First-principles data

alpha-Al2O3 (R-3c), substitutional Ir on the Al site, charge +3, spin 3/2, about C3 symmetry, nucleus: Al with 6 O at 1.78 to 2.12 Å, 2.92 Å from the atom with the most spin, mean of 3 alike; r2SCAN on HSE06 geometries; quadrupole coupling eQVzz/h of ²⁷Al: -4.22 MHz; net spin on the atom (in its Voronoi cell): 0.003 electrons
2H-AlN, substitutional Li on the Al site paired with substitutional Mg on the Al site, charge -1, spin 1, about Cs symmetry, nucleus: Al with 4 N at 1.85 to 1.91 Å, 1.85 Å from the atom with the most spin, mean of 2 alike; DD-PBE0 on HSE06 geometries; quadrupole coupling eQVzz/h of ²⁷Al: 4.40 MHz; net spin on the atom (in its Voronoi cell): -0.001 electrons